cobalt monosilicide (CoSi) [P213, no. 198], freestanding 1.1 nm (100) film, 20 atomic layers, both surfaces ending in Co/Si, truncated 0.87 Å above the next Co/Si layer, ordered top-side F adsorbate layer, 5.2 × 10¹⁴ atoms/cm²; r²SCAN (remark: magnetic here, unlike the bulk, perhaps spuriously; functionals differ widely on its moments); maximum magnetic moment per atomic site: 0.85 μB; lowest site magnetic moment (largest moment taken as positive): -0.48 μB; signed sum of atomic magnetic moments in the 21-atom cell: 0.59 μB
Rh [Fm-3m], free-standing 0.83 nm diameter [100] nanowire, 15 atoms per repeat; PBEsol on rescaled r2SCAN geometries (remark: functionals differ widely on its moments); maximum magnetic moment per atomic site: 0.19 μB; lowest site magnetic moment (largest moment taken as positive): -0.07 μB; signed sum of atomic magnetic moments in the 15-atom cell: 1.26 μB
cobalt metal (Co) [Fm-3m, no. 225], free-standing [110] NW (diameter 0.61 nm), 7 atoms per period; r2SCAN on rescaled PBEsol geometries (remark: a lower magnetic state may have been missed); maximum magnetic moment per atomic site: 2.00 μB; lowest site magnetic moment (largest moment taken as positive): 1.85 μB; signed sum of atomic magnetic moments in the 7-atom cell: 13.75 μB